Simulation summary

SCAN predicts that MnFeCo [Cmme] (superlattice with a 2 + 2 repeat) has a net moment of 2.0 μB per atom.
r²SCAN gives Ca4Co3Ir3Pb2 [R-3m] (1 + 1 superlattice) a net moment of 0.3 μB per atom.
EV93 predicts that MnAl2Ga [P6_3/mmc] has a net moment of 0.4 μB per atom.
MS1 gives FePtAuCu [I-4m2] a net moment of 0.9 μB per atom.